{"formula": "CaTi2O4", "sg": "Cmcm", "case": "Hf substituting for Ca, 1 in 6", "xc": "GFN1-xTB (tight binding)", "density of states within about 0.4 eV of the Fermi level [states/eV per atom]": 0.918}
{"formula": "CaRhAl11 intermetallic", "sg": "P-1, no. 2", "case": "neutral missing Al atom (next to 9 Al, 2 Ca and 1 Rh), 26-atom cell", "xc": "DFT-r2SCAN", "density of states within about 0.4 eV of the Fermi level [states/eV per atom]": 0.350}
{"formula": "Al8C3N4", "sg": "R-3m, no. 166", "case": "Si replacing C (6-fold site), 1 in 9", "xc": "optPBE-vdW", "density of states within about 0.4 eV of the Fermi level [states/eV per atom]": 0.107}
{"formula": "Ta3NbW2Ru2 intermetallic", "sg": "Pmm2, no. 25", "xc": "r2SCAN+SOC", "density of states within about 0.4 eV of the Fermi level [states/eV per atom]": 0.478}